Computed values

According to PBEsol, a (100) superlattice of rutile TiO2 and GeO2 (2 and 2 cation planes in turn, stress-free) (remark: not checked against measurements) has a total energy referenced to 0.5 rutile-phase TiO$_{2}$ plus 0.5 rutile-phase GeO$_{2}$ of -0.5 meV per formula unit.